HSE06 gives a defect pair of Al substituting for Si and an interstitial H atom (Al_Si–Hᵢ) in low quartz (SiO₂) (total magnetic moment 0 μB for q = 0 and 1 μB for q = -1) (remark: one charge is never the lowest (negative U); other motions may carry the capture; one vibration describes it poorly; from an extrapolated curve; such barriers missed their lab check, and real ones can be far lower) a Marcus capture barrier (hole capture at charge -1) of 0.42 eV.
PBEsol ΔSCF on r2SCAN+rVV10 geometries predicts that a C atom (in C12H33HfN4; bonded to 3 H and N; C-N 1.46 Å; one of 3 alike) of reacted Hf(NEtMe)4 (turned into C12H33HfN4 (with H from the slab, on Hf and O)) on hydroxylated monoclinic HfO2(-111), with 2.3 terminal OH, 2.3 bridging OH and 2.3 H2O per nm² (coverage 0.76 per nm²) (remark: its lab check passed, but had no case like this; other products may be lower) has a core-level C 1s binding energy (from the vacuum level of the adsorbate-free surface, calibrated to one measured line) of 290.15 eV.